{"formula": "Cr₃Se₅Tl", "sg": "C2/m", "xc": "r²SCAN", "⟨V_Bader⟩(Tl) [Å3]": 32.3, "⟨V_Bader⟩(Cr) [Å3]": 10.6, "⟨V_Bader⟩(Se) [Å3]": 27.4}
{"formula": "MoFeGa", "sg": "P-62m", "xc": "r²SCAN", "⟨V_Bader⟩(Mo) [Å3]": 15.2, "⟨V_Bader⟩(Fe) [Å3]": 12.3, "⟨V_Bader⟩(Ga) [Å3]": 13.5}